Calculated properties

formula & space group & case & theory & remark & result \\
\hline
RhAl & Pm-3m & Co migration by the vacancy mechanism, on Rh's site, paired with a vacancy of Rh, rich limits set by the pure elements or spontaneous vacancies, ignoring other compounds & RPBE on r2SCAN geometries & the same calculation in r2SCAN missed its lab check; an upper bound; diffusion in real samples may be far faster & E$_a$ for diffusion, equilibrium c$_v$, Rh-rich 4.74 eV; E$_a$ for diffusion, equilibrium c$_v$, Al-rich 3.15 eV \\
4H-polytype SiC(0001) with every topmost Si atom bearing one OH & - & ordered monolayer of the aminosilane C15H35NSi (O-H* + R-SiMe2(NMe2) → O-SiMe2R* + HNMe2, R = undecyl) & r2SCAN+rVV10 on rev-vdW-DF2 geometries & this kind of calculation missed its lab check; on the hexagonally stacked one of this polytype's two terraces; at one density or more, the reference surface relaxed to a lower form & SAM packing density with the lowest energy per adsorbate (2.04 vs 2.44 vs 3.05) 2.04 molecules/nm² \\
SiO2 on the polar faces of 4H-SiC (model 3) & - & C atom (bonded to 3 Si at 1.87 to 2.00 Å and 1 P at 1.90 Å; bonded to the added P; 1.3 Å into the 4H-SiC from the interface at the Si face (0001) of 4H-SiC) at a Si dangling bond (backed by three C) with P in place of the Si (charge 0; 0.5 Å into the 4H-SiC from the interface at the Si face (0001) of 4H-SiC) in a stack & HSE06 ΔSCF & atoms' shifts narrowly missed their lab check; one small model of the interface & C 1s binding energy minus its average over interior sites of the 4H-SiC without the defect 0.51 eV \\
amorphous In-Ga-Zn oxide (In:Ga:Zn = 1:3:6) & - & O atom (bonded to 4 Zn; 3.26 Å from the defect) at an O vacancy holding two H (charge +2; as one H on metal and a hydroxyl; the missing O was bonded to 4 Zn; nearest metals Zn at 1.8 Å, Zn at 2.1 Å, Zn at 2.7 Å, Zn at 2.9 Å and Ga at 3.5 Å) & r²SCAN & not checked against measurements; a learned potential made the glass; without the cell's charged background, about 0.2 eV higher per unit of positive charge; with the core hole its sign may differ & initial-state O 1s core-level binding energy shift relative to the O average in the defect-free film 0.20 eV; initial-state chemical shift of the O 1s XPS binding energy from the same atom's defect-free value -0.02 eV \\
Ni substituting for Ru at the coincidence interface of RuAl(110) with N-terminated TiN(111) & - & substituting for Ru 0.8 Å from the interface plane, one solute atom per 1.64 nm², matched at 13:21 surface cells, rotated by 11.3°, TiN strained by 1.7% and -1.2% & r²SCAN & not checked against measurements; an idealized interface, with no sites tried inside the TiN & E$_{seg}$ relative to a substitutional site in bulk RuAl (negative if bound) -0.15 eV \\
gas-phase ligand-exchange reaction HfH$_2$I$_2$ + SiH$_4$ → HfH$_3$I + SiH$_3$I & - & - & collision-limit rate theory on PW6B95-D3(BJ)//ωB97X-D3(BJ) & not checked against measurements; no saddle was found, and the real rate may be far lower; a second search found a slower path, over a saddle & decadic logarithm of an upper limit on the reaction rate constant in cm³ per molecule per second at 100 °C in the high-pressure limit -27.0; decadic logarithm of an upper limit on the reaction rate constant in cm³ per molecule per second at 200 °C in the high-pressure limit -23.0; decadic logarithm of an upper limit on the reaction rate constant in cm³ per molecule per second at 300 °C in the high-pressure limit -20.5; decadic logarithm of an upper limit on the reaction rate constant in cm³ per molecule per second at 400 °C in the high-pressure limit -18.6 \\
unfunctionalized GaN(10-10) & - & ordered monolayer of the sulfonic acid C12H26O3S (R-SO3H → RSO3* + H*, R = dodecyl, H* on a surface anion), 4.06 molecules/nm², 2 per cell & optB88-vdW on rev-vdW-DF2 geometries & not checked against measurements & average reaction energy per adsorbate (uncoated surface and gas as reference, negative = favourable) -4.94 eV \\
ordered Hf$_{0.5}$Zr$_{0.5}$O$_2$ & Pc, #7 & F$_\text{O}$–La$_\text{Hf}$ pair, polar orthorhombic phase, Hf and Zr in alternate (001) planes, charge -1, spin 1/2, on the O site with 1 Hf and 2 Zr at a mean 2.11 Å, about C1 symmetry, nucleus: Zr with 7 O at 2.07 to 2.21 Å, 3.31 Å from the atom with the most spin & HSE06 & hardly checked against measurements for such a metal; much of the isotropic part may be the PAW potential's error; the isotropic part is numerically unsure by about 3 MHz; the orbital term is left out, and may be large; the isotropic part lacks core polarization & ⁹¹Zr Fermi contact term A$_{iso}$ 16.2 MHz \\
amorphous ternary oxide containing indium and gallium in a mole ratio of 1 to 5 & - & O atom (neighbours Ga at 1.82 Å (which has 4 O), Ga at 1.96 Å (5 O), In at 2.04 Å (5 O)), sample 3, generated by quenching, no defect introduced & LAK ΔSCF on r2SCAN geometries & not checked against measurements; a learned potential made the glass & O 1s BE shift vs. mean O BE of the defect-free film -0.44 eV \\
2H-tungsten(IV) sulfide & - & point defect N$_\text{S}$, 2H polytype, at the measured lattice, charge -1, C3v symmetry, local vibrational mode: the 2nd highest of 3, 2-fold degenerate & GGA-PBEsol & - & harmonic frequency ω 581 1/cm \\
monoclinic ZrO2 & P21/c & interstitial C, net spin 0 μB at charge +2 and 1 μB at charge +1 & DD-r2SCAN & one charge is never the lowest (negative U) & ε(+2/+1) − E$_v$ 3.99 eV; E$_c$ − ε(+2/+1) 2.02 eV \\
boron atom in an interstitial hole at the Σ5 (310)[001] symmetric tilt coincidence-site-lattice boundary in CsCl-structure RuAl & - & A = 0.84 nm² per solute & r²SCAN & not checked against measurements & change in Griffith work of interfacial separation per solute atom (Rice-Wang, negative if embrittling), solute at the energetically preferred site on either fracture surface 0.07 eV; change in work of separation per unit area (solute at its most stable site on either fracture surface) 0.01 J m-2 \\
wurtzite AlN & P63mc & Ca on Al's site next to Zn on Al's site, charge +1, spin 3/2, about Cs symmetry, nucleus: Al with 4 N at 1.85 to 1.95 Å, 1.95 Å from the atom with the most spin, mean of 2 alike & HSE06 & a state with opposed spins is lower; the ground state is unsure; the isotropic part lacks core polarization & smallest-magnitude principal value of the ²⁷Al hyperfine tensor -6.66 MHz; ²⁷Al principal hyperfine constant A$_{ii}$ (middle in magnitude) -7.56 MHz; largest-magnitude principal value of the ²⁷Al hyperfine tensor -7.56 MHz \\
N3 Ta4 & I4/mmm, #139 & point defect C$_\text{i}$, most favorable site, C 6-fold coordinated to Ta, μ_C referenced to CH$_4$ consumed and H$_2$ formed & r2SCAN+rVV10 on rescaled r2SCAN geometries & not checked against measurements & solution energy without ZPE correction 0.80 eV; ZPE-corrected solution energy (ZPE from r2SCAN) 0.25 eV \\
the aqueous cleavage of the Sc-O bond of Sc(OH)F(H2O)-OSc(OH)2(H2O) (a cluster model of Sc2O3) by HCl & - & 3 further explicit waters, etchant at 1 mol/L, its parts already together, a path on which the metal first binds the new group & ωB97M-V/C-PCM//B3LYP-D4 & this method missed its lab check; the change with temperature is unreliable; the metal has fewer neighbors than in many solids, so may react far more easily than its film; the metal may hold too few waters; ωB97M-V's barriers on metals are below measured ones; forms with a further bridge, which can be much lower, were left out & base-10 logarithm of the per-bond Eyring rate in s⁻¹ at 80 °C and a pre-associated etchant concentration of 1 mol L⁻¹ 4.0 \\
monoclinic hafnium(IV) oxide & - & S$_\text{O}$–F$_\text{i}$ pair, ground-state configuration in each charge state & DD-r2SCAN & not checked against measurements & relaxation volume for q = +1, E$_F$ at the VBM 16.1 Å³; relaxation volume at charge +1, Fermi level at the bottom of the conduction band 17.4 Å³; gradient of formation energy against tensile biaxial strain, (001) plane, charge +1, p-type limit (E$_F$ at VBM) -111 meV/%; formation energy strain slope, uniaxial tension ∥ [100], q = +1, E$_F$ − E$_{VBM}$ = 0 -84 meV/% \\
gaseous SnBr2 & - & name: tin dibromide & binary-encounter-Bethe (BEB) theory on G0W0 levels//ωB97X-D3(BJ) & not checked against measurements & electron-impact ionisation rate coefficient for Maxwellian electrons at kT = 2 eV 6e-16 m³/s; electron-impact ionisation rate coefficient for Maxwellian electrons at kT = 3 eV 4.6e-15 m³/s; electron-impact ionisation rate coefficient for Maxwellian electrons at kT = 5 eV 2.7e-14 m³/s; electron-impact ionisation rate coefficient for Maxwellian electrons at kT = 10 eV 1.2e-13 m³/s \\
amorphous multicomponent oxide with In, Ga and Zn cations in a mole ratio of 1:4:1 & - & O atom (bonded to 2 In and 2 Ga; 3.28 Å from the defect) at interstitial H (charge -1; as H on metal; nearest metals Ga at 1.6 Å, Zn at 2.7 Å, Ga at 3.1 Å, Ga at 3.2 Å and Zn at 3.3 Å) & r²SCAN & such values missed their lab check; a learned potential made the glass; usually not the lowest form at this charge & C_Q(¹⁷O) -3.09 MHz; EFG asymmetry parameter η 0.63 \\
WC & P-6m2 & He trapped at a vacancy of C, He next to 4 W and 1 C & RPBE on rescaled r2SCAN geometries & not checked against measurements & interstitial He–vacancy binding energy without zero-point correction (positive = attractive) 1.55 eV; He–vacancy binding energy (relative to interstitial He, positive for attraction, with r2SCAN ZPE correction) 1.59 eV \\
antipolar Pbca phase of HfO$_2$ with 3.12% cation-site Al and 1.56% anion-site H substitution & - & cell and ions relaxed to zero stress, single Hf$_{31}$AlO$_{63}$H SQS cell & r2SCAN+rVV10 & not checked against measurements & relative energy with respect to the ferroelectric Pca2_1 phase -11.7 meV per formula unit \\
amorphous ternary oxide containing indium and gallium in a mole ratio of 2 to 1 & - & O atom (bonded to 3 In and 1 Ga; 3.19 Å from the defect) at an O vacancy (charge +2; the missing O was bonded to 2 In and 1 Ga; nearest metals In at 2.0 Å, In at 2.1 Å, Ga at 2.4 Å, In at 2.9 Å and Ga at 3.4 Å) & r²SCAN & such values missed their lab check; a learned potential made the glass; includes a lasting rearrangement of the glass & C_Q(¹⁷O) -3.23 MHz; EFG asymmetry parameter η 0.71 \\
reaction SiH2Cl2* → SiH2Cl* + Cl* on Si-terminated IrSi(011) (axes b < a < c) precovered with 4.4 PF3 per nm² & - & in-plane cell area 1.57 nm² & harmonic transition-state theory on optB88-vdW//rev-vdW-DF2 & the same calculation in rev-vdW-DF2 missed its lab check on clean surfaces' barriers & log10 k$_{fwd}$ (s⁻¹) at 200 °C -0.4; log10 k$_{fwd}$ (s⁻¹) at 300 °C 1.5; log10 k$_{fwd}$ (s⁻¹) at 400 °C 2.9; log10 of the reverse rate constant in s⁻¹ at 300 °C, per site at unit coverages 0.0; log10 of the reactive sticking coefficient at 300 °C, neglecting site blocking by the layer -10.6 \\
bare GaSb(110) & - & etch step *Ga + *SbH2 + HCl(g) → *Ga-Cl + SbH3(g) (HCl turning SbH2 into SbH3; once the site has reacted with 2 HCl), 1.58 nm² cell & rev-vdW-DF2//r2SCAN+rVV10 & not checked against measurements; a higher saddle may lie on the way; the saddle covers only a later part of the step; the saddle covers only part of the step & transition-state energy relative to the adsorbed products 0.14 eV \\
thermal ALD of CuAl2 on Al/Cu-terminated θ-CuAl2(101) from Cu(P(CH3)3)(acac), then Al(CH3)3, then H2 & - & doses: 10 Pa for 2 s then 100 Pa for 10 s then 100 Pa for 10 s, with 5 s purges, acac: acetylacetonate & a mean-field microkinetic model on r2SCAN+rVV10//rev-vdW-DF2 (worse than guessing on published processes) & this model missed its lab check; growth from the precursor alone may be false; the precursor already loosens a ligand as it lands; the model has no sink for the precursor's carbon, so any that stays limits growth; saturation is unsure, as dense layers rebuild the surface; growth, off the film's composition, with solid Al2O3 favoured; the co-reactant alone keeps depositing its own metal & net Al gain per ALD cycle at a substrate temperature of 300 °C 2.3 atoms/nm²; net Cu gain per ALD cycle at a substrate temperature of 300 °C 2.4 atoms/nm² \\
P21/c-phase HfO$_2$ with 6.25% of cation sites Al, 6.25% of cation sites Gd and 3.12% of O sites vacant to compensate charge & - & cell and ions relaxed to zero stress, single Hf$_{28}$Al$_2$Gd$_2$O$_{62}$ SQS cell & r2SCAN+rVV10 & - & ⟨ε^S⟩, static relative permittivity 18.0; lowest principal low-frequency permittivity at constant strain, electronic plus ionic 15.8; second-largest principal static permittivity at constant strain 17.9; highest principal component of the static clamped-strain permittivity 20.4 \\
elemental silicon (Si) & - & As$_\text{Si}$–S$_\text{Si}$ pair, ground-state configuration in each charge state & HSE06 & a charge isn't stable at this strain & ΔE$_f$ at +2% biaxial strain in the (001) plane, lowest-energy defect orientation, q = 0 -131 meV \\
Fe adatom on free-standing monolayer 2H-MoSe$_2$ & - & - & dielectric-dependent range-separated hybrid r2SCAN & - & thermodynamically stable charge state with the Fermi level at mid-gap 1 e; maximum stable charge state 1 e; lowest accessible stable charge state q -1 e \\
ordered In$_{0.5}$Ga$_{0.5}$As & - & PKA on the As sublattice, CuAu-ordered zinc blende structure, bonded to 2 Ga and 2 In, 144-atom cell at 0 K, kicked along [1 -0.15 -0.7], 42° from pointing at a bonded neighbour, on a line that passes 1.1 Å from the As atom 4.2 Å ahead, one trajectory after a recoil of 15.7 eV & r2SCAN molecular dynamics & - & excess potential energy over the defect-free crystal at t = 676.29 fs 10.13 eV; excess potential energy over the defect-free crystal at t = 1013.79 fs 8.80 eV \\
AlSb & F-43m & Fe on Al's site, neutral, 5 unpaired electrons, 1e20 defects/cm³ & PBEsol (partly with r2SCAN force constants) + T-matrix and Boltzmann transport & the same calculation in r2SCAN missed its lab check; leaves out scattering by the defect's spin or reorientation & average phonon-defect scattering rate at 0.5 THz due to force-constant changes only 0.063 ns⁻¹; average phonon-defect scattering rate at 1 THz due to force-constant changes only 1.3 ns⁻¹; average phonon-defect scattering rate at 1.5 THz due to force-constant changes only 11 ns⁻¹; average phonon-defect scattering rate at 2 THz due to force-constant changes only 27 ns⁻¹; average phonon-defect scattering rate at 3 THz due to force-constant changes only 13 ns⁻¹ \\
bare amorphous Al2O3 & - & F atom (bonded to W; one of 4 alike) of intact adsorbed WF6, coverage 0.90 per nm² & HSE06 ΔSCF on r2SCAN+rVV10 geometries & its lab check passed, but had no case like this; one small patch, and a learned potential made the glass; partly dissociated, with a bond stretched by over 18%; at best metastable, as a reacted form is lower; less sure, as electrons probably drifted into a level that the hole pulls down & F 1s BE (vs. E$_{vac}$ of the adsorbate-free surface, one-point calibration to experiment) 691.77 eV \\
CH$_3$ adsorbed on the Si-terminated C54-TiSi$_2$(111) surface precovered with 8.8 Si atoms/nm² & - & in-plane cell area 1.36 nm² & optB88-vdW//rev-vdW-DF2 & the same calculation in rev-vdW-DF2 missed its lab check on clean surfaces & adsorption energy ΔE$_{ads}$ (exothermic negative) -2.50 eV; change in adsorption energy relative to the clean surface (positive = weaker binding) -0.39 eV \\
hexagonal boron nitride & - & B$_\text{N}$–B$_\text{N}$ pair, at the measured lattice, charge -1, spin 1/2, about Cs symmetry, nucleus: B with 4 B at 1.56 to 1.82 Å, part of the defect and with the most spin, mean of 2 alike & DD-PBE0 on HSE06 geometries & - & a$_{iso}$(¹¹B) -5.54 MHz; A$_{dip}$(¹¹B) (A∥ = A$_{iso}$ + 2A_dip) 12.9 MHz; ¹¹B quadrupolar coupling constant C$_Q$ -2.63 MHz; local spin population from Voronoi analysis 0.191 electrons \\